Computed values

## Pt3Ga4 (C2/m)
r2SCAN meta-GGA results
interband ε2 at 3 eV: 13
interband ε2 at 5 eV: 7.5

## tetragonal NbPd2Al3 (P4/mmm)
r2SCAN meta-GGA results
interband ε2 at 3 eV: 14
interband ε2 at 5 eV: 7.0

## orthorhombic RhIr5Al6 (Cmmm)
r2SCAN meta-GGA results
interband ε2 at 0.5 eV: 22
interband ε2 at 0.75 eV: 28
interband ε2 at 1 eV: 28
interband ε2 at 1.25 eV: 24
interband ε2 at 1.5 eV: 20
interband ε2 at 2 eV: 14

## tetragonal LaY4 (I4/m)
r2SCAN meta-GGA results
interband ε2 at 0.5 eV: 74
interband ε2 at 0.75 eV: 42
interband ε2 at 1 eV: 34
interband ε2 at 1.25 eV: 29
interband ε2 at 1.5 eV: 22
interband ε2 at 2 eV: 16

## tetragonal Ta3S2 (I4/mmm)
r²SCAN+rVV10 results
interband ε2 at 3 eV: 9.0
interband ε2 at 5 eV: 11

## MgAg2Zn2 (P4/mbm)
r2SCAN meta-GGA results
interband ε2 at 3 eV: 8.3
interband ε2 at 5 eV: 1.4

## orthorhombic Ti3MoAu (Cmcm)
r2SCAN meta-GGA results
interband ε2 at 0.5 eV: 90
interband ε2 at 0.75 eV: 66
interband ε2 at 1 eV: 49
interband ε2 at 1.25 eV: 42
interband ε2 at 1.5 eV: 41
interband ε2 at 2 eV: 33

## orthorhombic Sc2MgZn8 (Immm)
r2SCAN meta-GGA results
interband ε2 at 0.5 eV: 92
interband ε2 at 0.75 eV: 62
interband ε2 at 1 eV: 45
interband ε2 at 1.25 eV: 36
interband ε2 at 1.5 eV: 37
interband ε2 at 2 eV: 22

## Ni12GaAs3 (P4/mmm)
r2SCAN meta-GGA results
interband ε2 at 0.5 eV: 37
interband ε2 at 0.75 eV: 32
interband ε2 at 1 eV: 39
interband ε2 at 1.25 eV: 65
interband ε2 at 1.5 eV: 62
interband ε2 at 2 eV: 24

## CaPd4Ag8 (I4/mmm)
r2SCAN meta-GGA results
interband ε2 at 0.5 eV: 70
interband ε2 at 0.75 eV: 50
interband ε2 at 1 eV: 29
interband ε2 at 1.25 eV: 16
interband ε2 at 1.5 eV: 11
interband ε2 at 2 eV: 11

## Ru3ZnAl4 (P4/mmm)
r2SCAN meta-GGA results
interband ε2 at 3 eV: 9.5
interband ε2 at 5 eV: 8.0

## Sc3InO (Pm-3m)
r2SCAN meta-GGA results
interband ε2 at 0.5 eV: 3.4
interband ε2 at 0.75 eV: 16
interband ε2 at 1 eV: 16
interband ε2 at 1.25 eV: 12
interband ε2 at 1.5 eV: 20
interband ε2 at 2 eV: 16